First-principles data

With MACE-MPA-0 (machine-learned potential), we obtain for Al2NiCu (Fm-3m) a formation energy of -0.43 eV atom⁻¹.
With rev-vdW-DF2, we obtain for Sn3GeO8 (P2/m) (remark: doubtful: it includes the strain energy of another functional's geometry) a formation energy of -1.83 eV atom⁻¹.
Calculations on Ga2TeSe (R3m) with PBE+D3 yield a formation energy of -0.48 eV atom⁻¹.
With DFT-PBE, we obtain for CoFe (P-6m2) (remark: doubtful: a missing or small moment may come from starting with too little spin, or none) a formation energy of 0.16 eV atom⁻¹.
Calculations on HgCrO3 (P4/mbm) with PBE+U yield a formation energy of -1.32 eV atom⁻¹.
With DFT-PBE, we obtain for PtCo5Al2 (R-3m) a formation energy of -0.24 eV atom⁻¹.
With MACE-MPA-0+D3(BJ) (machine-learned potential), we obtain for Hg3Zn3STe5 (P3m1) a formation energy of -0.23 eV atom⁻¹.
Measurements on ZrO2 (P21/c) find a formation enthalpy of -1101 kJ/mol (monoclinic). With DFT-PBEsol, we obtain for monoclinic ZrO2 a formation energy of -3.53 eV atom⁻¹.
Calculations on Ga4NPAs2 (Pmm2) with PBE+D3(BJ) yield a formation energy of 0.22 eV atom⁻¹.
Calculations on Mn2PCl (P3m1) with DFT-PBEsol (remark: not the ground state) yield a formation energy of -0.08 eV atom⁻¹.
Calculations on Co3IrSi4 (R3) with PET-OMat-S (machine-learned potential) yield a formation energy of -0.59 eV atom⁻¹.
Calculations on HfZrO4 (Pmmn) with DFT-PBEsol yield a formation energy of -3.59 eV atom⁻¹.